Computed values

With DD-PBE0 on HSE06 geometries, we obtain for the arsenic–arsenic complex (As(Si)–As(Si)) in quartz (silicon dioxide) (P3221, trigonal) (q = +1, S = 1/2, approximately C1 symmetry) (remark: this charge is never the stable one) a total arsenic spin population of 0.39 electrons, a total oxygen spin population of 0.60 electrons and a total silicon spin population of 0.01 electrons.

Calculations on As on Si's site next to O on C's site in 4H-SiC (P63mc) (4H polytype, charge +2, spin 1/2, on the hexagonal site of C and the quasi-cubic site of Si, about Cs symmetry) with r2SCAN on HSE06 geometries yield a total arsenic spin population of 0.45 electrons, a total carbon spin population of 0.31 electrons, a total oxygen spin population of 0.11 electrons and a total silicon spin population of 0.13 electrons.

With PBEsol on HSE06 geometries, we obtain for the arsenic–carbon complex (As(Si)–C(i)) in diamond cubic silicon (charge state 0, total spin 1/2, point group approx. Cs) (remark: sensitive to the k-mesh) a total arsenic spin population of 0.00 electrons, a total carbon spin population of 0.37 electrons and a total silicon spin population of 0.63 electrons.

Calculations on an arsenic–gallium divacancy (V(As)–V(Ga)) in cubic gallium(III) arsenide (charge state -1, total spin 1/2, point group approx. Cs) with PBEsol on HSE06 geometries (remark: this charge is never the stable one) yield a total arsenic spin population of 0.31 electrons and a total gallium spin population of 0.69 electrons.